[LDA] BiSb3SeTe5 in Cm, Cd substituting for Sb (site 3 of 3), 1 in 9: calculated largest E_g near the Fermi energy = 0.326 eV, calculated energy gap between occupied and unoccupied states = 0.000 eV